compound  symmetry  method  hydrostatic charge constant (d<sub>h</sub>) [pC/N]  minimum principal strain per unit electric field along the polar axis [pC/N]  largest shear component of the piezoelectric tensor d<sub>ij</sub> [pC/N]  highest piezoelectric coupling k² for thickness-shear vibration [%]
MgZn4O5  P3m1  r2SCAN meta-GGA  0.9  -6.1  17.5  16.7